Relaxed structures from a DFT study of interstitial Pd in Zn2SnO4 (P4122)

They can include metastable forms and reference structures, such as a clean host or a free molecule. Learned potentials proposed many of the starting structures, and made any amorphous part.

A periodic cell (O64PdSn16Zn32, charge +2, net moment 2 μB), relaxed in DD-RSH-CAM:
113
Lattice="6.133 6.133 -8.6148 6.133 -6.133 -8.6148 -6.133 6.133 -8.6148" pbc="T T T"
Zn 4.733 6.106 -23.782
O 6.037 4.568 -23.627
O 4.54 3.207 -21.64
Zn 6.231 4.71 -21.607
O 7.779 3.168 -21.455
O 4.566 5.992 -21.237
O 2.917 4.562 -19.474
O 6.391 4.59 -19.545
Sn 7.618 3.037 -19.398
O 6.237 1.572 -19.345
O 9.069 1.562 -19.28
O 2.912 7.748 -19.267
O 2.908 1.584 -19.239
Zn 4.818 5.55 -19.212
O 4.554 6.281 -17.376
O 7.703 0.079 -17.285
O 7.73 2.92 -17.344
O 1.679 3.004 -17.308
Pd 3.316 4.523 -17.334
O 1.565 9.064 -17.316
O 4.564 0.045 -17.167
O 1.537 0.093 -17.243
O 10.665 0.078 -17.199
Sn 3.068 1.37 -17.189
Zn 6.131 1.388 -17.244
Sn 9.179 1.438 -17.233
O 1.679 6.164 -17.249
Sn 3.067 7.676 -17.223
O 4.542 2.816 -17.047
Zn 7.631 4.577 -16.174
Zn 1.302 4.654 -15.939
O 9.33 1.537 -15.162
O 3.251 7.681 -15.193
Zn 4.771 -0.041 -15.072
O 3.2 1.541 -15.142
O 6.072 1.53 -15.104
O -0.138 1.575 -15.095
Sn -1.532 3.047 -15.053
O -0.081 7.698 -15.132
Sn -1.437 9.189 -15.066
O 9.38 -1.55 -14.964
Sn 4.712 2.982 -15.015
O 3.196 4.515 -15.027
O 5.995 4.541 -15.024
Zn 4.771 6.15 -14.985
Zn -1.489 6.161 -15.036
O -0.233 4.57 -14.929
Zn 1.543 1.527 -14
Zn 7.682 1.532 -13.979
Zn 1.564 7.666 -13.999
O 4.582 -2.963 -13.03
O 4.593 -0.116 -12.967
O -1.647 3.246 -13.018
O 4.517 3.186 -13.005
O 4.527 6.018 -12.955
Sn 3.113 -1.48 -12.931
Sn 9.193 -1.472 -12.94
Zn 6.146 -1.421 -12.918
O 1.644 -0.106 -12.906
O 7.726 -0.11 -12.867
Sn 3.044 4.659 -12.917
Zn 6.109 4.722 -12.901
Zn -0.061 4.778 -12.866
O 1.565 6.014 -12.906
O -1.64 6.071 -12.944
O 7.743 -2.948 -12.806
O 1.581 3.187 -12.828
O 7.695 3.198 -12.807
Zn -1.576 1.731 -11.851
Zn 4.585 1.513 -11.841
Zn -1.56 7.704 -11.808
Zn 4.576 7.664 -11.831
O 2.992 -1.632 -10.885
O -3.234 4.541 -10.859
O 2.905 4.524 -10.876
Sn 7.562 -3.106 -10.773
O 6.242 -1.597 -10.797
Zn 1.57 -0.004 -10.8
Zn 7.487 0.011 -10.808
Sn 1.44 3.047 -10.781
Sn 7.552 3.076 -10.766
O 0.076 4.528 -10.824
O 6.195 4.549 -10.806
Zn 1.397 6.115 -10.765
O 6.204 -4.564 -10.673
O 0.077 1.535 -10.729
O 2.938 1.584 -10.664
O 6.217 1.565 -10.687
Zn 4.594 -1.564 -9.675
Zn -1.553 4.586 -9.7
Zn 4.553 4.569 -9.699
O 1.595 0.091 -8.673
O 1.599 2.922 -8.729
Zn 6.091 -4.752 -8.599
Zn 0.061 1.432 -8.595
Sn 3.08 1.447 -8.609
Zn 6.121 1.4 -8.604
O 4.538 -3.221 -8.485
O 4.571 0.085 -8.549
O -1.567 2.941 -8.509
O 4.537 2.93 -8.496
Zn 1.557 4.588 -7.554
Zn -4.573 4.586 -7.51
O 3.198 1.605 -6.557
O -0.076 1.55 -6.529
Sn -1.416 3.055 -6.457
O -2.905 4.502 -6.365
O -0.05 4.523 -6.401
O 3.135 -1.607 -6.344
Zn 1.552 1.534 -5.379
Sn 3.009 -1.422 -4.299
O 1.524 -0.079 -4.238
Zn 1.369 -0.013 -2.129

A periodic cell (O64PdSn16Zn32, charge +1, net moment 1 μB), relaxed in DD-RSH-CAM:
113
Lattice="6.133 6.133 -8.6148 6.133 -6.133 -8.6148 -6.133 6.133 -8.6148" pbc="T T T"
O 4.139 6.298 -21.642
Zn 6.122 4.078 -21.543
O 7.819 3.152 -21.438
O 2.926 4.526 -19.506
O 6.26 4.513 -19.503
O 6.248 1.589 -19.375
Sn 7.654 3.039 -19.359
O 2.922 1.578 -19.291
O 9.1 1.58 -19.281
O 2.837 7.737 -19.243
Zn 4.588 4.585 -18.338
O 1.589 0.088 -17.264
O 7.718 0.089 -17.308
Sn 3.092 1.442 -17.261
O 1.612 2.915 -17.326
O 7.749 2.932 -17.338
O 1.543 6.222 -17.273
O 1.549 9.068 -17.313
O 4.576 0.09 -17.207
O 10.685 0.071 -17.178
Zn 0.01 1.382 -17.226
Zn 6.146 1.399 -17.248
Sn 9.209 1.443 -17.239
O 4.57 2.936 -17.166
O 4.53 6.222 -17.215
Sn 3.027 7.575 -17.219
Zn 1.547 4.583 -16.169
Zn 1.528 10.718 -16.14
O 3.283 1.605 -15.237
O 6.077 1.596 -15.156
O 9.322 1.605 -15.21
O 3.196 7.711 -15.188
Zn 4.792 0.01 -15.085
Zn 10.74 -0.047 -15.143
O -0.08 1.561 -15.108
Sn -1.456 3.055 -15.073
Sn 4.726 3.087 -15.113
Zn -1.408 6.113 -15.084
Zn 4.733 6.132 -15.1
O -0.129 7.721 -15.105
O -0.092 4.537 -15.035
O 3.207 4.53 -14.989
O 6.059 4.577 -15.042
O -0.144 10.646 -14.976
Zn 1.718 1.763 -14.129
Zn 7.685 1.53 -13.982
Zn 1.557 7.617 -14.046
O 4.536 3.199 -13.057
O 4.562 -2.946 -13.048
O 4.641 -0.108 -12.998
O -1.609 3.246 -13.028
O -1.594 6.039 -12.981
O 4.56 6.048 -12.991
O -1.703 9.282 -13.042
Zn 6.125 -1.453 -12.931
Sn 3.141 -1.438 -12.933
Sn 9.108 -1.441 -12.932
O 7.611 -0.109 -12.867
Pd -0.006 0.327 -12.938
Zn -0.006 4.748 -12.933
Sn 3.081 4.696 -12.935
Zn 6.126 4.734 -12.932
O 1.581 6.041 -12.883
O 7.688 -2.948 -12.816
O 1.981 0.171 -12.84
O 1.594 3.249 -12.838
O 7.715 3.199 -12.808
Zn 4.566 1.531 -11.883
Zn -1.572 7.614 -11.818
Zn -1.731 1.758 -11.737
O 2.96 -1.606 -10.882
O -3.222 4.53 -10.875
O 2.918 4.538 -10.888
Sn 7.58 -3.072 -10.756
O 6.219 -1.598 -10.793
Zn 7.462 0.009 -10.779
O 0.068 1.559 -10.759
Sn 1.442 3.056 -10.793
Sn 7.526 3.086 -10.752
O 0.078 4.537 -10.83
O 6.194 4.576 -10.822
Zn 1.391 6.113 -10.78
O 6.226 -4.561 -10.708
Zn 1.501 -0.044 -10.723
O 2.93 1.608 -10.654
O 6.176 1.595 -10.709
Zn 4.609 -1.559 -9.661
Zn -1.562 4.583 -9.696
Zn 4.555 4.58 -9.716
O 1.566 0.071 -8.686
O 1.559 2.911 -8.743
O 4.534 0.088 -8.557
Zn -0.023 1.386 -8.636
Sn 3.044 1.441 -8.626
Zn 6.105 1.397 -8.617
O 4.559 -3.221 -8.507
O -1.625 2.915 -8.537
O 4.503 2.932 -8.527
Zn 1.508 4.574 -7.59
Zn 1.564 -1.552 -7.535
O 3.152 1.577 -6.583
O -0.108 1.574 -6.541
Sn 4.598 3.037 -6.506
Sn -1.462 3.062 -6.492
O -0.101 4.536 -6.458
O 3.201 -1.596 -6.362
O -2.942 4.526 -6.359
O 3.156 4.523 -6.369
Zn 1.506 1.539 -5.39
Sn 3.039 -1.439 -4.314
O 1.56 -0.087 -4.259
Zn -1.52 1.54 -3.245
Zn 1.385 -0.002 -2.15

A periodic cell (O64PdSn16Zn32), relaxed in DD-RSH-CAM:
113
Lattice="6.133 6.133 -8.6148 6.133 -6.133 -8.6148 -6.133 6.133 -8.6148" pbc="T T T"
Zn 4.673 6.129 -23.725
O 4.377 3.161 -21.653
O 4.43 6.132 -21.587
O 8.09 2.933 -21.304
Zn 6.023 5.227 -21.156
O 2.914 4.551 -19.486
Sn 7.599 3.054 -19.356
O 2.916 1.617 -19.282
O 6.212 1.594 -19.338
O 6.245 4.566 -19.34
O 2.905 7.724 -19.274
O 9.063 1.574 -19.233
Zn 4.542 4.584 -18.271
O 1.607 9.058 -17.353
O 1.585 0.135 -17.324
O 7.685 0.097 -17.276
O 1.583 2.942 -17.326
O 7.714 2.936 -17.314
O 1.571 6.226 -17.26
O 4.543 0.11 -17.201
O 10.654 0.117 -17.208
Zn 6.119 1.404 -17.235
Sn 3.068 1.479 -17.242
Sn 9.177 1.451 -17.214
O 4.539 6.222 -17.18
Sn 3.06 7.583 -17.229
O 4.536 2.946 -17.115
Zn 1.532 4.578 -16.146
Zn 7.66 4.577 -16.126
O -0.271 10.724 -15.521
O 3.193 1.608 -15.191
O 9.314 1.592 -15.167
O -0.175 7.622 -15.178
O 3.217 7.711 -15.189
Zn 4.763 -0.002 -15.088
O -0.107 1.556 -15.103
O 6.032 1.588 -15.126
Sn -1.46 3.05 -15.06
Sn 4.67 3.068 -15.062
Zn -1.45 6.085 -15.088
Zn 4.716 6.136 -15.062
O 9.287 -1.582 -14.973
O 3.311 -1.528 -14.992
O -0.102 4.53 -15.015
O 3.187 4.537 -14.952
O 6.023 4.557 -15.008
Zn 1.554 7.462 -14.09
Pd 0.851 9.877 -14.118
Zn 7.66 1.544 -13.987
Zn 1.558 1.577 -14.005
O 4.61 -2.893 -13.026
O 4.578 -0.065 -12.951
O -1.61 3.217 -13.016
O 4.535 3.195 -13.012
O -1.599 6.035 -12.961
O 4.526 6.046 -12.954
Sn 9.138 -1.463 -12.932
Sn 3.111 -1.42 -12.903
Zn 6.124 -1.401 -12.915
O 7.68 -0.084 -12.86
Zn -0.028 4.718 -12.909
Sn 3.066 4.659 -12.894
Zn 6.109 4.745 -12.906
O 1.557 5.983 -12.857
O 7.662 -2.924 -12.803
O 1.667 0.028 -12.757
O 1.584 3.195 -12.805
O 7.712 3.203 -12.813
Zn -1.571 7.689 -11.855
Zn -1.603 1.637 -11.801
Zn 4.575 1.551 -11.82
Zn 4.545 7.708 -11.845
O -3.216 4.534 -10.866
O 2.914 4.522 -10.852
Sn 7.559 -3.06 -10.758
O 2.931 -1.578 -10.845
O 6.214 -1.568 -10.784
Zn 7.516 -0.002 -10.755
Sn 1.429 3.054 -10.763
Sn 7.561 3.067 -10.771
O 0.076 4.545 -10.81
O 6.206 4.554 -10.802
Zn 1.388 6.13 -10.756
O 6.197 -4.541 -10.715
Zn 1.525 0.009 -10.666
O 0.074 1.551 -10.729
O 6.21 1.579 -10.7
O 2.922 1.596 -10.64
Zn 4.585 -1.563 -9.665
Zn -1.555 4.594 -9.689
Zn 4.577 4.574 -9.644
O 1.549 2.915 -8.72
Zn 6.107 -4.739 -8.615
O 1.555 0.084 -8.627
O 4.505 0.065 -8.567
Zn -0.024 1.394 -8.615
Sn 3.034 1.443 -8.595
Zn 6.09 1.373 -8.62
O 4.528 -3.205 -8.485
O -1.601 2.931 -8.514
O 4.47 2.888 -8.524
Zn -4.482 4.625 -7.706
Zn 1.53 4.583 -7.562
O 3.134 1.578 -6.558
O -0.105 1.569 -6.508
Sn 4.597 3.036 -6.466
Sn -1.429 3.077 -6.46
O -0.064 4.557 -6.424
O 3.186 -1.605 -6.341
Zn 1.51 1.557 -5.36
Sn 3.044 -1.442 -4.295
O 1.554 -0.089 -4.246
Zn 1.365 0.02 -2.167

A periodic cell (O64PdSn16Zn32, charge +2), relaxed in DD-RSH-CAM:
113
Lattice="6.133 6.133 -8.6148 6.133 -6.133 -8.6148 -6.133 6.133 -8.6148" pbc="T T T"
Zn 4.767 6.133 -23.717
O 4.541 3.2 -21.7
Zn 6.213 4.716 -21.647
O 7.774 3.178 -21.459
O 4.566 6.005 -21.507
O 2.903 4.607 -19.706
O 6.364 4.595 -19.586
Sn 7.626 3.057 -19.401
O 2.938 1.601 -19.277
O 6.222 1.613 -19.325
O 9.073 1.583 -19.268
O 2.914 7.694 -19.282
Zn 4.696 5.249 -19.139
O 1.78 3.082 -17.388
O 1.562 0.126 -17.256
O 7.696 0.1 -17.278
O 7.719 2.929 -17.343
Pd 3.169 4.534 -17.275
O 4.477 6.126 -17.336
O 1.579 9.019 -17.317
O 4.572 0.112 -17.182
O 10.681 0.089 -17.174
Sn 3.075 1.428 -17.215
Zn 6.149 1.436 -17.225
Sn 9.192 1.443 -17.225
O 1.746 6.075 -17.224
Sn 3.08 7.636 -17.235
O 4.451 3.001 -17.031
Zn 7.618 4.566 -16.144
Zn 1.435 4.915 -15.598
O 3.189 1.591 -15.155
O 9.33 1.571 -15.175
O -0.051 7.659 -15.154
O 3.241 7.666 -15.19
Zn 4.767 -0.013 -15.088
O -0.101 1.61 -15.124
O 6.032 1.594 -15.145
Sn -1.508 3.061 -15.06
Sn -1.411 9.164 -15.108
O -0.077 10.679 -15.065
Sn 4.662 3.041 -14.972
O 5.989 4.559 -14.976
Zn -1.498 6.151 -15.024
O -0.222 4.589 -14.891
Zn 4.732 6.149 -14.888
O 3.196 4.576 -14.765
Zn 1.548 1.564 -13.989
Zn 7.664 1.574 -14.03
Zn 1.566 7.676 -13.964
Sn 9.161 -1.465 -13.092
O 4.57 -2.953 -13.044
Zn 6.13 -1.424 -12.959
O 4.581 -0.104 -12.994
O 7.689 -0.095 -12.995
O -1.635 3.21 -13.01
O 7.712 -2.966 -12.89
Sn 3.101 -1.466 -12.948
O 1.63 -0.097 -12.928
O 4.547 3.177 -12.936
Zn 6.128 4.717 -12.867
O -1.625 6.054 -12.925
O 1.579 3.195 -12.763
O 7.702 3.194 -12.796
Zn -0.059 4.749 -12.822
Sn 3.077 4.675 -12.757
O 1.564 6.023 -12.846
O 4.563 6.037 -12.844
Zn -1.561 1.618 -11.891
Zn 4.584 1.498 -11.825
Zn -1.55 7.714 -11.843
O 2.987 -1.618 -10.897
O 6.262 -1.585 -10.852
Zn 7.526 0.012 -10.932
Sn 7.607 -3.08 -10.845
Zn 1.524 0.005 -10.822
Sn 7.565 3.055 -10.758
O -3.224 4.52 -10.841
O 0.068 4.531 -10.777
O 2.893 4.511 -10.764
O 6.22 4.54 -10.765
O 6.24 -4.53 -10.661
O 0.054 1.511 -10.704
O 6.241 1.531 -10.69
O 2.922 1.562 -10.659
Sn 1.409 3.026 -10.737
Zn 1.351 6.132 -10.729
Zn 4.629 -1.571 -9.698
Zn -1.565 4.595 -9.678
Zn 4.582 4.568 -9.645
O 1.579 0.057 -8.669
O 1.582 2.877 -8.706
Zn 6.091 -4.746 -8.609
O 4.576 0.061 -8.561
Zn 0.04 1.354 -8.587
Sn 3.073 1.408 -8.615
Zn 6.112 1.366 -8.635
O 4.549 -3.211 -8.495
O -1.567 2.894 -8.522
O 4.552 2.883 -8.523
Zn 1.542 4.574 -7.594
Zn -4.562 4.592 -7.541
O 3.214 1.568 -6.57
O -0.1 1.522 -6.534
Sn -1.424 3.046 -6.47
O -0.078 4.53 -6.452
O 3.241 4.531 -6.463
O -2.906 4.503 -6.387
O 3.144 -1.608 -6.333
Zn 1.551 1.502 -5.401
Sn 3.032 -1.444 -4.284
O 1.548 -0.092 -4.224
Zn -1.534 1.572 -3.18
Zn 1.383 -0.004 -2.129

A periodic cell (O64PdSn16Zn32, charge +2, net moment 2 μB), relaxed in HSE06:
113
Lattice="6.133 6.133 -8.6148 6.133 -6.133 -8.6148 -6.133 6.133 -8.6148" pbc="T T T"
O 6.069 4.601 -23.649
O 4.538 3.208 -21.64
O 4.545 6.058 -21.597
Zn 6.069 4.704 -21.515
O 7.692 3.189 -21.44
O 2.936 4.536 -19.47
O 6.193 4.589 -19.452
Sn 7.541 3.077 -19.377
Sn 1.523 9.221 -19.358
O 2.887 1.547 -19.29
O 6.166 1.604 -19.321
O 9.04 1.622 -19.296
O 2.997 7.733 -19.277
Zn 4.577 4.594 -18.302
O 7.67 0.098 -17.276
Sn 3.079 1.466 -17.26
O 1.587 2.926 -17.324
O 7.678 2.962 -17.325
O 1.633 6.177 -17.253
O 1.637 9.02 -17.314
O 4.549 0.093 -17.175
O 10.632 0.088 -17.209
Zn 6.123 1.409 -17.223
Sn 9.157 1.471 -17.236
O 4.615 6.195 -17.16
Zn 0.059 7.474 -17.17
Sn 3.123 7.545 -17.221
O 4.535 2.95 -17.128
O 1.564 0.127 -16.941
Zn 1.58 10.535 -16.155
Zn 1.566 4.555 -16.115
O -0.238 1.544 -15.233
O 3.223 1.566 -15.169
O 9.275 1.627 -15.179
O 3.234 7.716 -15.156
Zn 4.792 -0.011 -15.114
Zn 10.709 0.004 -15.105
O 6.043 1.591 -15.105
Sn -1.477 3.099 -15.089
Sn 4.715 3.108 -15.085
Zn 4.774 6.147 -15.051
Zn -1.387 6.151 -15.073
O -0.062 7.73 -15.13
Sn -1.433 9.218 -15.088
O 6.067 -1.56 -14.995
O 9.325 -1.578 -14.982
O -0.087 4.569 -15.036
O 6.08 4.572 -14.98
Zn 1.33 0.583 -14.898
O 3.224 4.557 -14.945
Zn 7.677 1.572 -13.979
Zn 1.56 7.686 -14.011
O 1.569 -0.144 -13.061
O 4.579 -2.938 -12.998
Pd 2.814 1.618 -13.029
O 4.469 3.137 -12.991
O -1.592 3.215 -13.024
O -1.566 6.072 -12.978
Sn 3.07 -1.542 -12.913
Zn 6.145 -1.388 -12.913
Sn 9.185 -1.438 -12.917
O 7.69 -0.066 -12.854
O 4.468 -0.027 -12.945
Sn -3.049 4.705 -12.922
Zn -0.002 4.759 -12.937
Sn 3.064 4.771 -12.884
Zn 6.172 4.761 -12.903
O 1.561 6.104 -12.858
O 4.602 6.057 -12.937
O 7.719 -2.929 -12.814
O 7.717 3.222 -12.8
O 1.573 3.318 -12.757
Zn -1.504 1.562 -11.869
Zn -1.563 7.685 -11.861
Zn 4.567 7.684 -11.817
Zn 4.825 1.482 -11.639
O 2.883 -1.54 -10.872
Sn 7.559 -3.051 -10.76
O 6.196 -1.555 -10.827
O -3.201 4.61 -10.839
O 0.042 4.608 -10.801
O 2.933 4.597 -10.826
O 6.253 4.565 -10.785
Zn 1.35 6.173 -10.765
O 6.213 -4.573 -10.705
Zn 1.354 -0.015 -10.685
Zn 7.612 -0.028 -10.729
O 0.121 1.584 -10.721
O 2.935 1.611 -10.723
Sn 1.412 3.15 -10.708
O 6.349 1.558 -10.617
Zn 4.563 -1.537 -9.693
Zn -1.556 4.592 -9.669
Zn 4.585 4.596 -9.691
Zn 6.039 -4.721 -8.686
O 1.605 2.947 -8.686
O 1.599 0.097 -8.649
O 4.572 0.101 -8.595
Zn 0.024 1.399 -8.598
Sn 3.087 1.465 -8.607
O 4.496 -3.166 -8.541
O -1.554 2.934 -8.512
O 4.559 2.944 -8.531
Zn 1.562 -1.536 -7.525
Zn 1.553 4.613 -7.535
O 3.225 1.602 -6.556
O -0.046 1.576 -6.502
Sn -1.409 3.056 -6.46
O 3.196 -1.551 -6.367
O -2.91 4.525 -6.355
Zn 1.583 1.57 -5.39
O 1.593 -0.06 -4.275
Zn 1.387 0.027 -2.235

A periodic cell (O64PdSn16Zn32, charge +2, net moment 2 μB), relaxed in DD-RSH-CAM with forces of up to 0.11 eV/Å left:
113
Lattice="6.133 6.133 -8.6148 6.133 -6.133 -8.6148 -6.133 6.133 -8.6148" pbc="T T T"
Zn 4.72 6.109 -23.713
O 4.517 3.193 -21.586
Zn 6.152 4.773 -21.633
O 4.541 5.996 -21.588
O 7.678 3.252 -21.421
Zn 4.578 7.631 -20.439
O 2.817 4.54 -19.567
O 6.165 1.681 -19.364
Sn 7.675 3.068 -19.39
O 9.062 1.565 -19.296
O 3.004 1.681 -19.305
Pd 4.523 3.315 -19.28
O 2.92 7.73 -19.268
O 6.279 4.555 -19.232
O 1.582 2.908 -17.372
Zn 5.546 4.819 -17.399
O 1.57 0.071 -17.325
O 7.699 0.083 -17.312
O 7.747 2.912 -17.344
O 1.574 6.234 -17.267
O 1.561 9.07 -17.33
O 4.536 0.107 -17.201
O 10.682 0.061 -17.192
Sn 3.028 1.43 -17.226
Zn 6.144 1.353 -17.19
Sn 9.209 1.419 -17.232
Sn 3.037 7.618 -17.215
O 4.562 2.918 -17.14
O 4.59 6.391 -17.067
Zn 1.569 4.572 -16.19
Zn 1.531 10.709 -16.167
O 5.991 4.567 -15.382
O 3.186 1.61 -15.194
O 9.331 1.561 -15.191
O 3.168 7.78 -15.159
Zn 4.712 0.013 -15.08
O -0.08 1.523 -15.144
O 6.022 1.593 -15.132
Sn -1.423 3.008 -15.084
Sn 4.66 3.06 -15.056
O -0.064 4.493 -15.053
Zn -1.355 6.072 -15.131
O -0.12 7.697 -15.091
Sn -1.475 9.175 -15.082
O 3.17 -1.55 -14.966
O 6.017 -1.539 -15.032
O 3.208 4.54 -14.972
Zn 4.711 6.232 -15.005
O -0.117 10.66 -15.044
Zn 1.534 1.553 -14.005
Zn 7.664 1.55 -14.02
Zn 1.533 7.699 -13.999
O -1.563 5.902 -13.068
O 4.503 -2.904 -13.018
Sn 9.116 -1.422 -12.983
O 4.522 -0.049 -12.982
O -1.605 3.134 -13.038
O 4.584 3.247 -13.032
Zn 0.028 4.646 -12.961
O 4.568 6.039 -12.986
O 7.673 -2.934 -12.858
Sn 3.055 -1.416 -12.924
Zn 6.093 -1.361 -12.926
O 1.551 -0.073 -12.853
O 7.665 -0.06 -12.895
Sn 3.055 4.696 -12.933
O 1.566 6.054 -12.866
O 1.604 3.199 -12.828
O 7.669 3.197 -12.836
Zn 6.104 4.733 -12.827
Zn -1.48 7.438 -12.06
Zn 4.589 1.556 -11.829
O 2.941 -1.568 -10.874
O -3.221 4.537 -10.899
O 2.931 4.536 -10.889
O 6.226 -4.597 -10.755
Sn 7.504 -3.066 -10.809
O 6.18 -1.568 -10.831
Zn 7.524 -0.002 -10.752
Zn 1.429 0.06 -10.787
Sn 7.573 3.044 -10.764
Sn 1.448 3.079 -10.775
O 6.213 4.531 -10.797
O 0.086 4.57 -10.834
Zn 1.401 6.12 -10.78
O 0.092 1.595 -10.71
O 2.922 1.599 -10.653
O 6.213 1.569 -10.712
Zn 4.587 -1.553 -9.683
Zn -1.563 4.593 -9.709
Zn 4.57 4.553 -9.684
O 1.537 0.075 -8.654
O 1.583 2.938 -8.718
Zn 6.12 -4.763 -8.638
O 4.528 0.074 -8.558
Sn 3.047 1.439 -8.602
Zn 6.115 1.395 -8.618
Zn -0.003 1.569 -8.583
O 4.542 -3.233 -8.526
O 4.525 2.905 -8.51
O -1.631 2.993 -8.499
Zn 1.733 -1.577 -7.532
Zn 1.514 4.585 -7.542
O 3.186 1.581 -6.556
O -0.107 1.644 -6.477
Sn -1.481 3.114 -6.453
O 3.245 -1.647 -6.364
O 3.188 4.516 -6.378
Zn 1.526 1.542 -5.384
Sn 3.046 -1.532 -4.33
O 1.575 -0.137 -4.288
Zn -1.548 1.561 -3.258
Zn 1.38 -0.043 -2.169

A periodic cell (O64PdSn16Zn32, charge +1, atomic moments summing to 0.9 μB), relaxed in r2SCAN:
113
Lattice="6.133 6.133 -8.6148 6.133 -6.133 -8.6148 -6.133 6.133 -8.6148" pbc="T T T"
O 4.548 3.182 -21.636
O 4.525 6.037 -21.64
Zn 6.092 4.669 -21.494
O 7.73 3.201 -21.442
Zn 4.579 7.682 -20.488
O 2.927 4.529 -19.468
O 6.175 4.587 -19.456
Sn 7.556 3.092 -19.394
O 2.909 1.555 -19.303
O 6.187 1.589 -19.324
O 9.058 1.616 -19.32
O 2.931 7.677 -19.341
Zn 4.57 4.555 -18.308
O 1.583 8.973 -17.372
O 1.55 0.046 -17.287
O 7.704 0.098 -17.27
Sn 9.166 1.518 -17.279
O 1.589 2.94 -17.345
O 7.688 2.977 -17.331
O 1.58 6.154 -17.311
Sn 3.086 7.518 -17.266
O 4.549 0.058 -17.186
Sn 3.057 1.441 -17.232
Zn 6.112 1.386 -17.239
O 4.554 2.927 -17.153
O 4.589 6.171 -17.19
O 10.653 0.109 -17.146
Zn 1.54 4.565 -16.136
O 3.251 1.586 -15.163
O 9.276 1.691 -15.177
O 0.217 1.998 -15.183
O -0.079 7.615 -15.152
O 3.203 7.717 -15.19
Pd 0.353 0.002 -15.095
Zn 4.774 0.009 -15.085
Zn 10.26 0.017 -15.078
O 6.073 1.582 -15.142
Sn -1.429 3.149 -15.084
Sn 4.71 3.094 -15.083
Zn -1.441 6.143 -15.084
Zn 4.748 6.143 -15.086
Sn -1.423 9.137 -15.093
O 3.261 -1.567 -15.009
O 6.077 -1.564 -15.027
O 3.199 4.565 -14.982
O 6.075 4.589 -15.021
O -0.081 4.664 -15.02
O 0.233 10.274 -14.996
Zn 7.624 1.577 -13.965
Zn 1.542 7.71 -14.038
Zn 1.777 1.722 -13.87
O 4.558 -2.911 -13.02
O 4.55 -0.041 -12.982
O -1.591 3.206 -13.021
O 4.541 3.227 -13.008
O -1.588 6.081 -12.957
O 4.586 6.108 -12.984
Sn 9.17 -1.504 -12.895
Sn 3.061 -1.428 -12.94
Zn 6.115 -1.366 -12.93
O 7.709 -0.082 -12.903
O 1.55 -0.037 -12.886
O 7.694 3.215 -12.851
Sn -3.074 4.703 -12.908
Zn 0.004 4.819 -12.933
Sn 3.082 4.76 -12.906
Zn 6.129 4.77 -12.92
O 1.577 6.122 -12.86
O 7.693 -2.963 -12.843
O 1.579 3.303 -12.802
Zn 4.569 1.578 -11.847
Zn -1.567 7.674 -11.823
O 2.911 -1.542 -10.869
Sn 7.555 -3.081 -10.781
O 6.187 -1.576 -10.848
Zn 1.372 0.025 -10.777
Zn 7.51 -0.02 -10.782
Sn 7.554 3.037 -10.802
Sn 1.42 3.11 -10.756
O -3.223 4.534 -10.843
O 0.053 4.606 -10.82
O 2.927 4.603 -10.832
O 6.186 4.553 -10.813
Zn 1.375 6.164 -10.773
O 6.169 -4.573 -10.718
O 6.188 1.538 -10.736
O 0.058 1.588 -10.744
O 2.91 1.614 -10.71
Zn 4.565 -1.524 -9.736
Zn -1.562 4.575 -9.707
Zn 4.572 4.598 -9.685
Zn 6.08 -4.646 -8.682
O 1.56 0.077 -8.694
O 1.562 2.933 -8.705
O 4.544 0.068 -8.6
Zn 6.138 1.324 -8.621
Zn -0.005 1.381 -8.636
Sn 3.062 1.447 -8.644
O 4.541 -3.164 -8.54
O -1.589 2.923 -8.549
O 4.544 2.942 -8.539
Zn -4.337 4.421 -7.692
Zn 1.496 4.576 -7.591
Zn 1.544 -1.518 -7.545
O 3.188 1.564 -6.564
O -0.053 1.559 -6.534
Sn -1.417 3.055 -6.473
O 3.183 -1.544 -6.376
O 3.151 4.464 -6.383
Zn 1.553 1.532 -5.396
O 1.56 -0.06 -4.244
Zn -1.569 1.593 -3.255
Zn 1.36 -0.013 -2.16
